Simulation summary

[BLYP] intermetallic SrCa₂Ga₂ in P4/mbm, (100)-oriented surface, 12.3 Å thin film: work function = 1.20 eV
[SOGGA] intermetallic Pt₂NiCu₅ in Pbam, neutral copper on the nickel site (Cu_Ni), 32-atom simulation cell: density of states within about 0.4 eV of the Fermi level = 0.746 states/eV per atom
[LDA] Cs2KRbCa4Bi4 in I4mm (remark: doubtful): hole mass (harmonic mean over directions) = 0.769 m_e
[HSE06] ZrTiSi in P31m: density of states within about 0.4 eV of the Fermi level = 0.455 states/eV per atom
[PBEsol] ZnGaNO in Pmc21: bulk modulus = 161 GPa
[HISS+SOC] AgPSe in Pnma, (100) surface, 12.3 Å film (remark: doubtful): electron affinity = 4.52 eV
[r2SCAN] bismuth vanadium oxide (BiVO₄) in C2, (100)-oriented surface, 6.3 Å thin film: mean distance to the nearest neighbour = 1.763 Å, distance between the film's outermost nuclei = 5.756 Å, shortest distance between two atoms = 1.603 Å
[r2SCAN] zirconium vanadium indium carbide (Zr₃VIn₂C₂) in P3m1, phosphorus incorporated on the carbon sublattice (P_C) (next to 3 V and 3 Zr), sublattice concentration 1/8 (remark: doubtful: the cells may be in different spin or electronic states, so their differences needn't come from the stated change): substitution energy = -0.64 eV
[optB88-vdW] RbLaSe2 in R-3m, (11-20) surface, 4.4 Å film: ionization energy = 4.79 eV
[rev-vdW-DF2] ordered MoS₁.₄Se₀.₂Te₀.₄ in Cm (remark: doubtful: it includes the strain energy of another functional's geometry): formation energy = -0.85 eV per atom
[r2SCAN] intermetallic Ti₂WMn₃ in P4/mmm: density of states within about 0.4 eV of the Fermi level = 0.525 states/eV per atom, spin polarisation near the Fermi level = -44.37 %, largest spin moment on one atom = 1.447 μB
[PET-OMat-S (machine-learned potential)] intermetallic Ru₃Co₃Cu₂ in Pmm2: volume = 12.3 Å³ per atom
[r2SCAN] intermetallic Sr₂AgZn in P4/mmm, (110)-oriented surface, 5.4 Å thin film: density of states within about 0.2 eV of the Fermi level = 0.916 states/eV per atom
[r2SCAN] scandium titanium antimonide (Sc₄TiSb₅) in I4/mmm, (001)-oriented surface, 14.4 Å thin film: work function = 4.19 eV
[r2SCAN] NbHf₃CN₂ in Imm2: lattice constant a = 4.445 Å, lattice constant b = 4.559 Å, lattice constant c = 9.121 Å, density = 12.01 g/cm³, mean distance to the nearest neighbour = 2.205 Å, shortest distance between two atoms = 2.147 Å
[PBEsol] barium magnesium silicide (BaMg₂Si₂) in I4/mmm, (100)-oriented surface, 13.8 Å thin film: work function = 3.22 eV